DFT results

[M06-SX] Mg₂Zn₄S₅Se [No. 8], substitutional Ga on the Zn site (site 2 of 4), 1 in every 12 substituted: calculated widest DOS gap near the Fermi level EF = 2.286 eV, max. atomic spin moment ms = 0.229 μ_B
[hybrid DFT (HSE06)] Na₂LiRhCl₆ [No. 146], neutral Rh self-interstitial, supercell of 30 atoms: calculated widest DOS gap near the Fermi level EF = 1.713 eV, calculated energy separation between the highest filled and lowest empty states = 1.713 eV, total magnetization of the cell = 1 μ_B, max. atomic spin moment ms = 1.583 μ_B
[hybrid DFT (HSE06)] VOF2 [P1], Sc substituting for V (site 4 of 4), 1 in 12 (remark: doubtful: the cell isn't fully relaxed): calculated widest DOS gap near the Fermi level EF = 2.862 eV, calculated energy separation between the highest filled and lowest empty states = 2.862 eV, total magnetization of the cell = 10 μ_B, max. atomic spin moment ms = 1.559 μ_B
[hybrid DFT (HSE06)] Ga6AlCN6 [C2], middle pair (remark: doubtful: the run may have ended in a false, metastable or unconverged electronic or spin state): calculated widest DOS gap near the Fermi level EF = 2.490 eV, total magnetization of the cell = 0.222 μ_B, max. atomic spin moment ms = 0.129 μ_B